Calculations on polar orthorhombic (Pca21) ZrO2 with La on 3.12% of the cation sites and Nb on 3.12% of the cation sites (stress-free, one quasi-random Zr30LaNbO64 cell) with r²SCAN (remark: not checked against measurements) yield a unit-cell parameter a of 5.302 Å, a unit-cell edge b of 5.089 Å and a lattice parameter c of 5.115 Å. Calculations on Ba-doped polar orthorhombic HfO₂ (Pca2₁) with Ba on 3.12% of cation sites and charge-compensating vacancies on 1.56% of O sites ((111) film, in-plane biaxial strain +3%, a single quasi-random Hf₃₁BaO₆₃ configuration) with r²SCAN (remark: not checked against measurements) yield a unit-cell parameter a of 5.358 Å, a unit-cell edge b of 5.098 Å and a lattice parameter c of 5.133 Å. Calculations on TiO₂:Al,F (rutile, 1 Al_Ti + 1 F_O in 8 f.u.) (most energetically favorable configuration examined, (101) film epitaxially constrained to the SnO₂ lattice, symmetry P1, ideal rutile parent-cell axes) with LDA (remark: not checked against measurements; for one orientation of the dopants) yield a cell parameter a of 4.706 Å, a cell parameter along the b axis of 4.725 Å, a c of 2.888 Å, a unit-cell volume per formula unit (V/Z) of 32.01 Å3 and a maximum lattice angle deviation from 90° of 4.2 °. Calculations on Al₀.₆₇Sc₀.₃₃N in the NaCl (B1) structure containing 50% gallium on the metal sites (zero stress, one Ga₂₄Sc₁₆Al₈N₄₈ special quasirandom structure (SQS)) with r2SCAN+rVV10 yield a unit-cell parameter a of 4.290 Å. With r²SCAN, we obtain for wurtzite GaN alloyed with In at 16.7% of the cation sites ((0001) film, in-plane biaxial strain +3%, a single quasi-random Ga₄₀In₈N₄₈ configuration) (remark: not checked against measurements) a unit-cell parameter a of 3.341 Å and a lattice parameter c of 5.187 Å. With HSE06, we obtain for zinc- and tantalum-codoped wurtzite AlN, with 33.3% and 16.7% of cation sites occupied, respectively (zero stress, one Al₂₄Zn₁₆Ta₈N₄₈ special quasirandom structure (SQS)) (remark: not checked against measurements) a unit-cell parameter a of 3.237 Å and a lattice parameter c of 5.080 Å. With PBEsol, we obtain for eta2-AlCu an a-axis lattice constant of 11.955 Å, a unit-cell edge length b of 4.0591 Å and a c of 6.8333 Å. With LDA, we obtain for a superlattice built from repeated rutile TiO₂/GeO₂ (101) bilayers (1/1 cation-layer sequence, stress-free, sp. gr. P21/c, ideal rutile axis convention) (remark: not checked against measurements) a cell parameter a of 4.447 Å, a cell parameter along the b axis of 4.452 Å, a c of 2.924 Å, a unit-cell volume per formula unit (V/Z) of 28.95 Å3 and a maximum lattice angle deviation from 90° of 0.4 °. With r2SCAN+rVV10, we obtain for wurtzite Al₀.₆₇Sc₀.₃₃N with substitutional Be (4.17% of cations) and substitutional O (4.17% of anions) (zero stress, one Al₃₀Sc₁₆Be₂N₄₆O₂ special quasirandom structure (SQS)) (remark: not checked against measurements) a unit-cell parameter a of 3.262 Å and a lattice parameter c of 4.965 Å. Calculations on zb-Ga₀.₇₅Sc₀.₂₅N:In with In on 16.7% of cation sites (zero stress, one Ga₂₈Sc₁₂In₈N₄₈ special quasirandom structure (SQS)) with PBEsol (remark: not checked against measurements) yield a unit-cell parameter a of 4.664 Å. Calculations on Al₀.₇₅Sc₀.₂₅N:La (16.7 cat%), layered hexagonal structure with the layers fixed flat (in-plane lattice fixed to that of wurtzite (0001) at -1% biaxial strain, one Al₂₈Sc₁₂La₈N₄₈ special quasirandom structure) with r²SCAN (remark: not checked against measurements) yield a unit-cell parameter a of 3.336 Å and a lattice parameter c of 5.260 Å. Calculations on GaV₂C MAX phase with RPBE yield an a-axis lattice constant of 2.9538 Å and a c of 12.9716 Å. Measurements on it find a = 2.93, c = 12.84 Å (MAX phase). Calculations on cubic (B1) Al₀.₇₅Sc₀.₂₅N with 18.8% Ca on the cation sublattice and 6.25% compensating vacancies on the N sublattice (zero stress, one Al₂₇Sc₁₂Ca₉N₄₅ special quasirandom structure (SQS)) with PBEsol (remark: not checked against measurements) yield a unit-cell parameter a of 4.401 Å. With r²SCAN, we obtain for wurtzite Al₀.₇₅Sc₀.₂₅N alloyed with Y at 16.7% of the cation sites ((0001) film, in-plane biaxial strain -1%, a single quasi-random Al₂₈Sc₁₂Y₈N₄₈ configuration) (remark: not checked against measurements) a unit-cell parameter a of 3.321 Å and a lattice parameter c of 5.143 Å. With r²SCAN, we obtain for zb-Al₀.₇₅Sc₀.₂₅N:La with La on 2.08% of cation sites (zero stress, one Al₃₅Sc₁₂LaN₄₈ special quasirandom structure (SQS)) (remark: not checked against measurements) a unit-cell parameter a of 4.521 Å. With LDA, we obtain for planar-constrained hexagonal h-AlN doped with Zr on 18.8% of cation sites and charge-balanced by 6.25% cation vacancies (zero stress, one Al₃₆Zr₉N₄₈ special quasirandom structure (SQS)) (remark: not checked against measurements) a unit-cell parameter a of 3.369 Å and a lattice parameter c of 4.246 Å.